First-principles data

α-cristobalite SiO2(101) with 4.9 single silanols per nm², O atom (in a molecule with no bond to the surface; bonded to C; one of 2 alike) of intact adsorbed CoCp(CO)2, coverage 0.61 per nm² | HSE06 ΔSCF on r2SCAN+rVV10 geometries (remark: its lab check passed, but had no case like this) | BE(O 1s) relative to E_vac of the surface prior to adsorption (single-line experimental calibration) 539.50 eV | E_B(O 1s) − E_B(substrate O 1s) 1.55 eV
hydroxylated α-Al2O3(0001), with 15.3 bridging OH per nm², surface O atom (bonded to H and 2 Al, and to Zr of the adsorbate; donating 2 H bonds to O; level with the adsorbate-free surface's top heavy atom; one of 3 alike) beside intact adsorbed ZrI4, coverage 0.73 per nm² | HSE06 ΔSCF on r2SCAN+rVV10 geometries (remark: its lab check passed, but had no case like this) | BE(O 1s) relative to E_vac of the surface prior to adsorption (single-line experimental calibration) 536.02 eV | E_B(O 1s) − E_B(substrate O 1s) 1.86 eV
amorphous HfO2 with 6.7 F per nm², surface O atom (bonded to Hf, and to Mo of the adsorbate; 2.2 Å below the adsorbate-free surface's top heavy atom) beside reacted MoO2Cl2 (split into ClMoO2 (on Hf and O) and Cl (on Hf)), coverage 0.84 per nm² | r2SCAN ΔSCF on r2SCAN+rVV10 geometries (remark: its lab check passed, but had no case like this; one small patch, and a learned potential made the glass; the surface is metastable, as it has a lower form; other products may be lower) | BE(O 1s) relative to E_vac of the surface prior to adsorption (single-line experimental calibration) 537.18 eV | E_B(O 1s) − E_B(substrate O 1s) 1.55 eV | initial-state contribution to the O 1s core-level shift relative to the substrate peak 1.72 eV | final-state contribution to the O 1s core-level shift relative to the substrate peak -0.17 eV